When barium strontium lead oxide (Ba₂SrPbO₅) [P4̄2m, no. 111] is calculated with B3LYP (remark: doubtful: it includes the strain energy of another functional's geometry), the energy of mixing from Ba3PbO5 and Sr3PbO5 in the P-43m structure is 5.146 meV/atom.